Relaxed structures from a DFT study of these cases:
- a (101) superlattice of rutile TiO2 and SnO2; 3 and 1 cation planes in turn, stress-free
- rutile SnO2; stress-free

They can include metastable forms, forms that only their symmetry keeps from distorting, and reference structures, such as a clean host or a free molecule. Many lattices were held, and may come from another functional. Learned potentials proposed many of the starting structures, and made any amorphous part.

A crystal, started in the rutile structure (SnTi3O8), relaxed in PBEsol with the lattice free:
{"group": "Pc", "cell": {"a": 10.175, "b": 4.648, "c": 5.544, "beta": 95.98}, "sites": [["O", "2a", 0.066, 0.0477, 0.2368], ["O", "2a", 0.1655, 0.4339, 0.5281], ["O", "2a", 0.333, 0.0656, 0.963], ["O", "2a", 0.4325, 0.4512, 0.2553], ["O", "2a", 0.5804, 0.0575, 0.7216], ["O", "2a", 0.6754, 0.4439, 0.0136], ["O", "2a", 0.8239, 0.0538, 0.4777], ["O", "2a", 0.919, 0.4447, 0.7699], ["Sn", "2a", 0.249, 0.2499, 0.2453], ["Ti", "2a", 0.5048, 0.2587, 0.9651], ["Ti", "2a", 0.7508, 0.2471, 0.7607], ["Ti", "2a", 0.993, 0.2418, 0.5252]]}

A crystal, started in the rutile structure (SnTi3O8), relaxed in r2SCAN+rVV10 with the lattice free:
{"group": "Pc", "cell": {"a": 10.18, "b": 4.635, "c": 5.529, "beta": 96.2}, "sites": [["O", "2a", 0.0666, 0.0484, 0.2352], ["O", "2a", 0.1664, 0.4344, 0.5289], ["O", "2a", 0.3324, 0.0655, 0.9643], ["O", "2a", 0.4321, 0.4515, 0.2582], ["O", "2a", 0.5796, 0.0562, 0.7226], ["O", "2a", 0.6756, 0.4451, 0.0152], ["O", "2a", 0.8234, 0.0546, 0.4779], ["O", "2a", 0.9194, 0.4441, 0.7707], ["Sn", "2a", 0.2494, 0.25, 0.2466], ["Ti", "2a", 0.5052, 0.2575, 0.9713], ["Ti", "2a", 0.7497, 0.2495, 0.7495], ["Ti", "2a", 0.9935, 0.2426, 0.5218]]}

A crystal, started in the rutile structure (SnTi3O8), relaxed in LDA with the lattice free:
{"group": "P2_1/c", "cell": {"a": 10.098, "b": 4.605, "c": 5.486, "beta": 96.15}, "sites": [["O", "4e", 0.0835, 0.6827, 0.2158], ["O", "4e", 0.184, 0.2009, 0.0103], ["O", "4e", 0.3304, 0.6945, 0.9749], ["O", "4e", 0.4266, 0.1955, 0.7687], ["Sn", "2a", 0, 0, 0], ["Ti", "2d", 0.5, 0, 0.5], ["Ti", "4e", 0.2567, 0.0074, 0.7254]]}
